{"formula": "TiTaW", "sg": "P3m1", "case": "substitutional Mo impurity at the Ta site, 1-in-9 replacement", "xc": "DFT-HSE06", "substitution energy [eV]": -0.2}
{"formula": "Fe2Co3Ge(10-10)", "sg": "P-3m1", "case": "13.8 Å thick", "xc": "DFT (LDA)", "remark": "doubtful: it includes the strain energy of another functional's geometry", "surface energy [J/m²]": 2.7}
{"formula": "Rb2MnI6", "sg": "Fm-3m", "xc": "DFT-PBEsol", "magnetic moment [μB per atom]": 0.3}
{"formula": "MgSiO3 post-perovskite", "sg": "Cmcm", "case": "substitutional Bi impurity at the Si site, 8.33% Bi-doped", "xc": "DFT-r2SCAN", "lattice constant a [Å]": 2.742, "lattice constant b [Å]": 9.211, "lattice constant c [Å]": 6.766, "mean distance from the doped site to its 6 nearest neighbours [Å]": 2.140, "change in volume per atom [%]": 5.164}
{"formula": "La7Zr", "sg": "Fm-3m", "case": "substitutional Lu impurity at the La site (next to 12 La), 1-in-28 replacement", "xc": "DFT-HSE06", "density of states within about 0.4 eV of the Fermi level [states/eV per atom]": 1.257}
{"formula": "pyrite-type PdSe2", "case": "substitutional As impurity at the Pd site, 1-in-8 replacement", "xc": "DFT-PBEsol", "density of states within about 0.4 eV of the Fermi level [states/eV per atom]": 0.549}
{"formula": "Ca2Mg2CuP3", "sg": "P6_3/mmc", "case": "neutral Mg-on-Cu antisite, 48-atom host supercell", "xc": "DFT (LDA)", "calculated gap between filled and empty levels [eV]": 0.000}
{"formula": "In3Ga2P4Sb(010)", "sg": "Cm", "case": "4.1 Å thick", "xc": "DFT-HSE06", "mean distance to the nearest neighbour [Å]": 2.411, "distance between the film's outermost nuclei [Å]": 3.480, "shortest distance between two atoms [Å]": 2.292}
{"formula": "Li3CuCl4", "sg": "R3m", "case": "Te substituting for Cl (site 4 of 4), 1 in 16", "xc": "RS-DDH", "calculated gap between filled and empty levels [eV]": 0.000, "net spin moment of the cell [μB]": 1, "largest spin moment on one atom [μB]": 0.514}
{"formula": "ScAgSe2(001)", "sg": "P2_12_12_1", "case": "19.6 Å thick", "xc": "DFT-PBEsol", "ionization energy [eV]": 5.7}
{"formula": "ScCoNiGa", "sg": "F-43m", "case": "neutral Co-on-Sc antisite, 32-atom host supercell", "xc": "DFT-r2SCAN", "mean outward shift of the defect site's first shell of neighbours [Å]": -0.151, "largest shift of a host atom [Å]": 0.182}
{"formula": "ScBi2S4Cl", "sg": "C2/m", "xc": "r2SCAN+D3(BJ)-ATM", "electron effective mass [electron masses]": 0.80}